Simulation summary

formula, case, theory, principal ¹³C hyperfine value (smallest in size) [MHz], principal ¹³C hyperfine value (middle in size) [MHz], principal ¹³C hyperfine value (largest in size) [MHz], core-polarization part of the isotropic ¹³C hyperfine coupling [MHz]
4H-carborundum, "Fe_{Si}, 4H polytype, charge 0, spin 2, on the hexagonal site of Si, about Cs symmetry, nucleus: C with 3 Si at 1.85 to 1.86 Å and 1 Fe at 1.98 Å, 1.98 Å from the atom with the most spin", HSE06, 2.22, 3.81, 15.4, -3.59